YHf2In4 (space group I4/mmm) by r2SCAN meta-GGA -> ⟨ε$_{2}$^inter⟩ (800–2500 nm) 33
La2IrAu3Ge4 (space group P4mm) by r2SCAN meta-GGA -> ⟨ε$_{2}$^inter⟩ (800–2500 nm) 30
tetragonal Cu$_{2}$IrNi (space group P4mm, No. 99) by r2SCAN meta-GGA -> ⟨ε$_{2}$^inter⟩ (800–2500 nm) 68
hexagonal URu6P4 (space group P-6m2, hexagonal) by r2SCAN meta-GGA -> ⟨ε$_{2}$^inter⟩ (800–2500 nm) 34
Mo3ReBe8 (space group P3m1) by r2SCAN meta-GGA -> ⟨ε$_{2}$^inter⟩ (800–2500 nm) 39
tetragonal Zn$_{3}$CuTi$_{4}$ (space group P4/mmm, No. 123) by r2SCAN meta-GGA -> ⟨ε$_{2}$^inter⟩ (800–2500 nm) 24
ZrNi6Ge6 (space group P6/mmm) by r2SCAN meta-GGA -> ⟨ε$_{2}$^inter⟩ (800–2500 nm) 25
Y2PdPt5 (space group Pbam) by r2SCAN meta-GGA -> ⟨ε$_{2}$^inter⟩ (800–2500 nm) 15
orthorhombic Al$_{2}$ZnPt$_{2}$PdZr$_{3}$ (space group Amm2, No. 38) by r2SCAN meta-GGA -> ⟨ε$_{2}$^inter⟩ (800–2500 nm) 27
monoclinic Ti$_{3}$CTe$_{3}$ (space group P2$_{1}$/m, No. 11) by r2SCAN meta-GGA -> ⟨ε$_{2}$^inter⟩ (800–2500 nm) 18
tetragonal Zr$_{4}$Si$_{3}$Sb$_{5}$ (space group P$\bar{4}$m2, No. 115) by r2SCAN meta-GGA -> ⟨ε$_{2}$^inter⟩ (800–2500 nm) 16
orthorhombic ordered Hf$_{0.5}$Zr$_{1.5}$Si (space group Fmm2, No. 42) by r2SCAN meta-GGA -> ⟨ε$_{2}$^inter⟩ (800–2500 nm) 30